According to r2SCAN, a neutral antimony vacancy (site 1 of 3) in Sc6Sb5Se [#12] (36-atom host supercell) has an average outward displacement of the defect's nearest neighbors of 0.061 angstrom and a max. displacement of host atoms of 0.123 angstrom.
At the r2SCAN level, a neutral magnesium vacancy (next to 3 Ni and 5 Rh) in Mg4Rh3Ni [#166] (32-atom host supercell) shows an average outward displacement of the defect's nearest neighbors of -0.140 angstrom and a max. displacement of host atoms of 0.231 angstrom.
At the r2SCAN level, a neutral hafnium vacancy in HfAg3S4 [#215] (32-atom host supercell) shows an average outward displacement of the defect's nearest neighbors of -0.034 angstrom and a max. displacement of host atoms of 0.239 angstrom.
According to r2SCAN, a neutral Ru vacancy in RuPd7 [Fm-3m] (32-atom cell) has an average outward displacement of the defect's nearest neighbors of 0.017 angstrom and a max. displacement of host atoms of 0.017 angstrom.
According to r2SCAN, a neutral hafnium vacancy (12-fold site) in Hf4RhAu [#123] (24-atom host supercell) has an average outward displacement of the defect's nearest neighbors of -0.046 angstrom and a max. displacement of host atoms of 0.121 angstrom.
At the r2SCAN level, a neutral oxygen vacancy in Ba2Mg2Sb2O [#194] (42-atom host supercell) shows an average outward displacement of the defect's nearest neighbors of -0.180 angstrom and a max. displacement of host atoms of 0.204 angstrom.
At the r2SCAN level, a neutral scandium vacancy (site 2 of 4) in Sc4In3AlN8 [#160] (48-atom host supercell) shows an average outward displacement of the defect's nearest neighbors of 0.157 angstrom and a max. displacement of host atoms of 0.175 angstrom.
At the r2SCAN level, a neutral Zr vacancy (site 1 of 2) in Zr2TaWC4 [P2/m] (32-atom cell) shows an average outward displacement of the defect's nearest neighbors of 0.060 angstrom and a max. displacement of host atoms of 0.168 angstrom.
According to r2SCAN+D3(BJ), neutral antisite selenium on the molybdenum sublattice (next to 6 S) in NbMo3S7Se [#6] (24-atom host supercell) has an average outward displacement of the defect's nearest neighbors of 0.130 angstrom and a max. displacement of host atoms of 0.199 angstrom.
According to PBEsol, a neutral As vacancy (site 4 of 4) in InGa5P2As4 [Pmm2] (24-atom cell) has an average outward displacement of the defect's nearest neighbors of -0.252 angstrom and a max. displacement of host atoms of 1.085 angstrom.
At the r2SCAN level, a neutral nitrogen vacancy (site 3 of 4) in V3Mo5N8 [#10] (32-atom host supercell) shows an average outward displacement of the defect's nearest neighbors of 0.030 angstrom and a max. displacement of host atoms of 0.174 angstrom.
At the r2SCAN level, a neutral germanium vacancy (next to 6 Pt and 2 Si) in Pt7PdGe2Si6 [#6] (32-atom host supercell) shows an average outward displacement of the defect's nearest neighbors of -0.038 angstrom and a max. displacement of host atoms of 0.138 angstrom.